Simulation summary

Ba2Pt5Cu5 (Pmmm) by r2SCAN => mean Bader basin volume (Ba) 22.4 Å³, mean Bader basin volume (Pt) 20.9 Å³, mean Bader basin volume (Cu) 12.6 Å³
intermetallic ZrCoRhSn (F-43m) by r2SCAN => reflectance (450 nm) 47 %, reflectance (550 nm) 56 %, reflectance (633 nm) 50 %, reflectance (650 nm) 49 %